Q: What does r²SCAN give for trigonal Os2Re6HfScHo2 [P3m1, No. 156]?
A: The formation energy per atom is -0.36 eV atom⁻¹.

Task: estimate the r²SCAN result for the orthorhombic SnInPd (210) surface [Cmce, No. 64].
Answer: E_surf 0.85 J m-2

Task: estimate the HSE06 result for orthorhombic Bi2Sr2O5 [Pnma, No. 62].
Answer: calculated minimum direct band gap 3.33 eV, calculated Eg^SOC 3.22 eV and density 6.48 g/cm^3
Measurements on Bi2Sr2O5 (phase not stated) find a density of 6.628 g/cm³ (from XRD lattice parameters).

Q: What does r²SCAN give for NaCaOF [P4/mmm]?
A: The formation energy per atom is -3.03 eV atom⁻¹.

Task: estimate the r²SCAN result for the orthorhombic Al5O3N3 (132) surface [Pmm2, No. 25].
Answer: E_surf 2.24 J m-2

Q: What does the study of doping limits (r2SCAN, against HSE06's band edges) give for MgZn3O4 [Pmn21]?
A: The VBM-referenced Fermi energy at the hole-doping limit is 0.22 eV and the n-type Fermi-level pinning position below the conduction band edge is -1.46 eV.

Q: What does r²SCAN give for monoclinic Au7Cu11Si2 [C2/m, No. 12]?
A: The atomic volume is 13.7 A^3/atom.

Task: estimate the r2SCAN+rVV10 result for Ni7PtGa16S32 [Cm].
Answer: bulk modulus B 46 GPa